{"formula": "LiPtAl2", "sg": "Fm-3m", "xc": "r²SCAN", "remark": "without LO-TO splitting", "highest optical phonon frequency at Γ [cm-1]": 435}
{"formula": "K2TaBiO6", "sg": "Fm-3m, #225", "xc": "GGA-PBEsol", "remark": "without LO-TO splitting", "highest optical phonon frequency at Γ [cm-1]": 823}